Simulation summary

WC gives a (010)-oriented surface of BaFeN3 (C2/m, no. 12) (4.4 Å film) (remark: doubtful: it includes the strain energy of another functional's geometry) a specific surface energy of 0.56 J/m^2.
HSE06 gives Se_Te in Sc2MnTeO8 (Cmmm, no. 65) (1 in 4) a substitution energy E_sub of 2.68 eV.
r2SCAN+SOC gives Sr4Au6AlGa (Fmm2) an enthalpy of formation of -0.75 eV/atom.
r2SCAN gives Zn_Al (next to 5 Al, 4 Ni and 4 Pt) in RhPtNiAl3 (P4mm, no. 99) (1 in 12) an electronic density of states near the Fermi level (within about 0.4 eV) of 0.372 states/eV per atom.